When a neutral Sc interstitial in Sc2Mn2CSi2 (I4/mmm) (35-atom cell) is calculated with SOGGA11 (remark: doubtful), the net spin magnetisation per cell is 5.041 Bohr magnetons.